Computed values

cubic Ag in Fm-3m, No. 225, freestanding 0.73 nm (110) film, thickness of 5 atomic planes
functional: PBEsol on rescaled r2SCAN geometries
remark: this method missed its lab check on elements' work functions
workfunction ϕ: 4.31 eV

hexagonal molybdenum phosphide MoP in P-6m2, No. 187, freestanding 1.12 nm (10-10) film, thickness: 8 atomic layers, surfaces: nonequivalent, top termination: P
functional: RPBE on rescaled r2SCAN geometries
remark: this method missed its lab check on elements' work functions
WF (avg. of top and bottom faces): 4.63 eV

C/ε-TaN(10-11) (atomic adlayer, N-terminated substrate), 1.12 nm² surface supercell
functional: rev-vdW-DF2
remark: the surface itself rearranges; lies above a mixture of thinner and denser layers in rev-vdW-DF2
electron work function at a surface coverage of 7.1 nm⁻²: 5.42 eV
q_Bader per adsorbate (average, 7.1 nm⁻²): -0.46 e

H/TiN(100) with 11.2 H atoms nm⁻² adsorbed on the originally clean surface, surface unit cell of 0.71 nm²
functional: r2SCAN+rVV10
remark: a rebuilt layer, which a real surface needn't reach
vacuum level relative to the Fermi level: 2.54 eV
ΔWF vs. unmodified surface: -0.26 eV

initially bare Al(100), after adsorbing 6.3 H per nm², 1.27 nm² cell
functional: r2SCAN+rVV10
remark: this method missed its lab check on level shifts
vacuum level relative to the Fermi level: 4.31 eV
ΔWF vs. unmodified surface: -0.11 eV

pseudomorphic rhenium on gold (100), 3-layer film
functional: r2SCAN+rVV10
vacuum level relative to the Fermi level: 4.90 eV
closest film–substrate contact to Au, first film layer: 2.85 Å
first-layer Bader charge per atom: 0.27 e
top-layer spin magnetic moment per atom (Hirshfeld, absolute value): 0.00 μB
d-band center of the top layer relative to the Fermi level: -0.76 eV

initially bare Cu(110), after adsorbing 2.8 N per nm², 0.72 nm² cell
functional: rev-vdW-DF2//r2SCAN+rVV10
remark: r2SCAN+rVV10 missed its lab check on level shifts
vacuum level relative to the Fermi level: 4.82 eV
ΔWF vs. unmodified surface: 0.09 eV

adlayer of acac on the Co/Si-terminated CoSi(100) surface, 1.56 nm² cell, acac: acetylacetonate
functional: rev-vdW-DF2
electron work function at a surface coverage of 2.6 nm⁻²: 3.63 eV
q_Bader per adsorbate (average, 2.6 nm⁻²): -1.37 e
electron work function at a surface coverage of 3.2 nm⁻²: 3.31 eV
q_Bader per adsorbate (average, 3.2 nm⁻²): -1.17 e
electron work function at a surface coverage of 3.8 nm⁻²: 3.19 eV
q_Bader per adsorbate (average, 3.8 nm⁻²): -0.80 e